We ran r²SCAN on monoclinic Ti16Ge4CN7 (No. 6) (spin-restricted) and found that its ρ is 5.59 g/cm³, its cohesion energy is 6.05 eV per atom and its N(E_F) is 0.444 per eV per atom.
We ran r2SCAN+rVV10 on orthorhombic InSbTe4 (No. 36) and found that its volume per atom is 36.6 Å3/atom.